First-principles data

With r²SCAN+SOC, we obtain for orthorhombic La$_{2}$Cu$_{2}$O$_{5}$ (Pbam) (ε$_{biax}$ = -0.8% in the (100) plane) a D(E) averaged from about 0.4 eV below to about 0.4 eV above E$_{F}$ of 0.239 states/eV per atom.

With PBEsol, we obtain for tetragonal MnGaGe (P4/nmm) (antiferromagnetic order between adjacent (001) planes) a D(E) averaged from about 0.4 eV below to about 0.4 eV above E$_{F}$ of 0.605 states/eV per atom, a maximum site-projected spin moment of 1.701 μB and a ΔE vs. FM start of 7.49 meV per Mn atom. Experiment gives MnGaGe (Cu2Sb type, P4/nmm) an ordered moment of 1.66 μB (for Mn, M(I) site).

With r2SCAN, we obtain for monoclinic RuZr$_{5}$N$_{5}$ (C2/m) (+3% strain along the [100] axis, no transverse cell relaxation) a D(E) averaged from about 0.4 eV below to about 0.4 eV above E$_{F}$ of 0.531 states/eV per atom and a σ$_{uniaxial}$ (tensile > 0) of 9.118 GPa.

Calculations on tetragonal CrPt$_{5}$P (P4/mmm) (spin spiral, turn angle 120°) with AM05 yield a D(E) averaged from about 0.4 eV below to about 0.4 eV above E$_{F}$ of 0.804 states/eV per atom, a maximum site-projected spin moment of 2.955 μB and a relative energy (ferromagnetic start = 0) of 99.13 meV per Cr atom.

With r²SCAN+D3(BJ), we obtain for trigonal VSnS$_{3}$Se (P3m1) a D(E) averaged from about 0.4 eV below to about 0.4 eV above E$_{F}$ of 0.308 states/eV per atom, a spin polarization P close to the Fermi level of 34.29 % and a maximum site-projected spin moment of 1.342 μB.

With EV93, we obtain for triclinic NiAg$_{2}$Cu$_{2}$Ir$_{2}$ (P1) (P1-ordered, unlike-pair fraction 68%) a D(E) averaged from about 0.4 eV below to about 0.4 eV above E$_{F}$ of 1.098 states/eV per atom.

With r²SCAN+rVV10, we obtain for Zr2Ti2Fe2As3 (Amm2) a D(E) averaged from about 0.4 eV below to about 0.4 eV above E$_{F}$ of 0.833 states/eV per atom.

Calculations on TaS2 (P-6m2) with BEEF-vdW yield a D(E) averaged from about 0.4 eV below to about 0.4 eV above E$_{F}$ of 0.641 states/eV per atom.

With HISS, we obtain for orthorhombic LuPdAl (Pnma) ([001] axis strained uniaxially by +1.5%) a D(E) averaged from about 0.4 eV below to about 0.4 eV above E$_{F}$ of 0.324 states/eV per atom, a strain-induced change in total energy of 0.968 meV/atom and a σ$_{uniaxial}$ (tensile > 0) of 1.062 GPa.

With r2SCAN, we obtain for monoclinic BaV$_{3}$O$_{8}$ (C2/m) (ε$_{biax}$ = -1% in the (001) plane) a D(E) averaged from about 0.4 eV below to about 0.4 eV above E$_{F}$ of 0.142 states/eV per atom, a spin polarization P close to the Fermi level of 97.71 %, a maximum site-projected spin moment of 0.895 μB, a strain-induced change in total energy of 1.308 meV/atom and an avg. in-plane stress (+ = tension) of -1.187 GPa.

With PBEsol, we obtain for tetragonal CrCoPt$_{6}$ (P4mm) a D(E) averaged from about 0.4 eV below to about 0.4 eV above E$_{F}$ of 1.304 states/eV per atom, a G$_{VRH}$ of 110.3 GPa, a VRH Young's modulus of 290.1 GPa, a C$_{11}$ of 372.8 GPa, a C$_{12}$ of 209.2 GPa and a C$_{13}$ of 205.0 GPa.

With r²SCAN+SOC, we obtain for hexagonal Ti$_{6}$RuTeSe (P-6) a D(E) averaged from about 0.4 eV below to about 0.4 eV above E$_{F}$ of 0.877 states/eV per atom.

With PBEsol, we obtain for orthorhombic In (Immm) a D(E) averaged from about 0.4 eV below to about 0.4 eV above E$_{F}$ of 0.453 states/eV per atom.

With AM05, we obtain for orthorhombic ZnFeO$_{2}$ (Pmmm) a D(E) averaged from about 0.4 eV below to about 0.4 eV above E$_{F}$ of 0.733 states/eV per atom and a maximum site-projected spin moment of 3.449 μB.

Calculations on monoclinic HfCr$_{2}$N (Cm) with LDA (remark: doubtful: the result may owe much to the strain of another method's geometry) yield a D(E) averaged from about 0.4 eV below to about 0.4 eV above E$_{F}$ of 1.037 states/eV per atom.

With HSE06, we obtain for orthorhombic Zr$_{2}$CrMnCo$_{2}$ (Cmcm) (ε$_{biax}$ = -1.5% in the (100) plane) (remark: doubtful: it relaxed to a cell whose proportions differ from the given one's by over 8%) a D(E) averaged from about 0.4 eV below to about 0.4 eV above E$_{F}$ of 0.555 states/eV per atom, a spin polarization P close to the Fermi level of -14.85 %, a maximum site-projected spin moment of 3.832 μB, a strain-induced change in total energy of 7.495 meV/atom and an avg. in-plane stress (+ = tension) of -3.287 GPa.